First-principles data

When Fr2Cu2VTe4 [C222] is calculated with r²SCAN+rVV10, the resistivity times mean free path along worst axis is 903 ×10⁻¹⁶ Ω m² and the spin polarisation of current is 100 %.

When K3LiPa3Se8 [No. 166] is calculated with r²SCAN+rVV10, the band centre from the valence band top (filled shells, Se 4p) is -2.98 eV.

We ran r²SCAN on kesterite-type CoCu2Se4Sn and found that its mean Bader charge (Cu) is 0.43 e, its mean Bader charge (Co) is 0.76 e, its mean Bader charge (Sn) is 1.20 e and its mean Bader charge (Se) is -0.70 e.

When Na2NpO7Te [No. 40] is calculated with HSE, the calculated least direct gap is 3.48 eV.